Formula  Case  Theory  Remark  Bader charge of the reacting B atom at the transition state [e]  Bader charge of the reacting Cl atom at the transition state [e]
α-cristobalite SiO2(101) slab with 4.9 single Si–OH groups per square nanometer of surface  reaction O-BCl2* + H2 → O-BHCl* + HCl (co-reactant's ligand exchange; following O-H* + BCl3 → O-BCl2* + HCl; the grafted B is bonded to one O of the surface), simulation cell of area 1.63 nm²  r2SCAN+rVV10  charges from the smooth valence density  2.13  -0.48